DFT results

trigonal Zn₃PtRhIrY₃ in P3, Co incorporated on the Rh sublattice, 1 out of 6
functional: HISS
density of states within about 0.4 eV of the Fermi energy: 0.439 states/eV per atom

Al2CO in I-42d, (110) surface, 9.4 Å film
functional: SevenNet-l3i5+D3(BJ) (machine-learned potential)
surface energy per unit area: 2.15 J/m2

rhombohedral Hg₄STe₃ in R3m, In incorporated on the Hg sublattice (site 4 of 4), 1 out of 16
functional: GGA-PBEsol
ΔE_sub: -0.37 eV

hexagonal CrTaP in P-62m
functional: rMS-RPBEl
net magnetization: 0.00 μ_B/atom